Calculated properties

r2SCAN run on Be2Pd (space group No. 139) finished: shear modulus = 74 GPa, tensile modulus = 192 GPa
r2SCAN run on Nb2TaAcLa2O12 (space group No. 9) finished: shear modulus = 61 GPa, tensile modulus = 159 GPa
r2SCAN+rVV10 run on Si3Se2S4 (space group Fdd2) finished: shear modulus = 17 GPa, tensile modulus = 41 GPa
r2SCAN+rVV10 run on Zn3CdSb8O16 (space group No. 5) finished: shear modulus = 16 GPa, tensile modulus = 42 GPa
r2SCAN run on Sn3Mn4Ca4Sb (space group No. 99) finished: shear modulus = 32 GPa, tensile modulus = 79 GPa
r2SCAN run on Ir4Ge3Sb6Te3 (space group No. 148) finished: shear modulus = 67 GPa, tensile modulus = 165 GPa
r2SCAN+rVV10 run on Bi2SnNa3 (space group No. 51) finished: shear modulus = 17 GPa, tensile modulus = 44 GPa
r2SCAN run on Mg2Ni2Al2O9 (space group P-3c1) finished: shear modulus = 122 GPa, tensile modulus = 308 GPa
PBEsol run on Au2AgK2 (space group No. 71) finished: shear modulus = 17 GPa, tensile modulus = 44 GPa
r2SCAN run on Ta2MoC3 (space group P63/mmc) finished: shear modulus = 202 GPa, tensile modulus = 507 GPa
r2SCAN run on Mo3Cu3AsS3 (space group No. 148) finished: shear modulus = 53 GPa, tensile modulus = 138 GPa
r2SCAN run on ilmenite-type ZnSiO3 (space group R-3) finished: shear modulus = 77 GPa, tensile modulus = 206 GPa
r2SCAN run on SmGaS3 (space group Pnma) finished: shear modulus = 34 GPa, tensile modulus = 83 GPa
r2SCAN run on Cu64O (space group No. 38) finished: shear modulus = 51 GPa, tensile modulus = 138 GPa
r2SCAN run on Mg7Ti9N16 (space group R-3m) finished: shear modulus = 181 GPa, tensile modulus = 430 GPa
r2SCAN+rVV10 run on In3MgLiAs4 (space group No. 115) finished: shear modulus = 31 GPa, tensile modulus = 78 GPa
r2SCAN run on TaAlO4 (space group No. 65) finished: shear modulus = 134 GPa, tensile modulus = 338 GPa
r2SCAN+rVV10 run on SrBe2B (space group Cmmm) finished: shear modulus = 40 GPa, tensile modulus = 98 GPa
r2SCAN run on ScZrN2 (space group P4/mmm) finished: shear modulus = 179 GPa, tensile modulus = 431 GPa
r2SCAN run on BeYSiN3 (space group No. 9) finished: shear modulus = 74 GPa, tensile modulus = 191 GPa
r2SCAN+rVV10 run on AuMg2Ag3Ge2Te8 (space group No. 81) finished: shear modulus = 14 GPa, tensile modulus = 38 GPa
r2SCAN run on NaI (space group No. 194) finished: shear modulus = 3 GPa, tensile modulus = 8 GPa [lab value: NaI (NaCl structure, Fm-3m): Young's modulus = 21.85 GPa (polycrystal, 298 K, Voigt-Reuss-Hill average of single-crystal constants, from single-crystal elastic constants); NaI (cubic, Fm-3m): shear modulus = 8.5 GPa (293 K, polycrystal average from single-crystal data)]
r2SCAN run on SiC (space group R-3m) finished: shear modulus = 195 GPa, tensile modulus = 453 GPa [lab value: SiC (6-layer polytype, P63mc): Young's modulus = 421 GPa (ceramic, 298 K, densified with 0.5 wt% B4C and 2 wt% C, mostly 6H with some 15R); SiC (phase not stated): shear modulus = 168 GPa (298 K)]
r2SCAN run on Mg2SiO4 (space group No. 164) finished: shear modulus = 74 GPa, tensile modulus = 186 GPa [lab value: Mg2SiO4 (gamma): shear modulus = 119 GPa; Mg2SiO4 (orthorhombic, Pnma): Young's modulus = 201 GPa (293 K, polycrystal average from single-crystal data)]